First-principles data

one Ni atom on free-standing graphene with a single C vacancy under 2% biaxial tensile strain, relaxed adsorption geometry
functional: r2SCAN+rVV10
Bader charge of Ni: 0.58 e
Hirshfeld moment of Ni: 0.00 μB
net spin moment: 0 μB
shortest Ni-C distance: 1.78 Å

nickel monoaluminide (Pm-3m, #221)
functional: r2SCAN meta-GGA
Bader charge of Ni (on the site beside 8 Al and 6 Ni): -1.86 e
Bader charge of Al (on the site beside 8 Ni and 6 Al): 1.86 e

TaC (Fm-3m), Ni migration by the interstitial mechanism
functional: r2SCAN meta-GGA
Bader charge of Ni (in the lowest state): 0.02 e
magnetic moment of Ni (in the lowest state): 0.0 μB
relaxation volume (in the lowest state): 14.9 Å³
shortest Ni-C distance (in the lowest state): 1.95 Å
shortest Ni-Ta distance (in the lowest state): 2.27 Å

aluminum (Fm-3m, #225), Ni substituting for Al at an intrinsic stacking fault (ISF) on (111)
functional: r2SCAN (VASP)
Bader charge of Ni (on the site nearest the fault plane): -1.2 e
shortest Ni-Al distance (on the site nearest the fault plane): 2.650 Å
displacement of Ni off its site (on the site nearest the fault plane): 0.12 Å
Bader charge of Ni (far from the fault): -1.0 e
shortest Ni-Al distance (far from the fault): 2.742 Å
displacement of Ni off its site (far from the fault): 0.00 Å